DFT results

We ran HSE06 on missing O atom near the interface of amorphous Hf₀.₅Zr₀.₅O₂ with amorphous SiO₂ (distance to interface 1 = 3.1 Å, in a-SiO₂, Si coordination number 2) (remark: one site in one model; shallow levels aren't counted) and found that its stable charge state at the a-Hf₀.₅Zr₀.₅O₂ VBM is 2 e and its defect charge state with the Fermi level at the conduction band edge of amorphous Hf₀.₅Zr₀.₅O₂ is 0.00 e.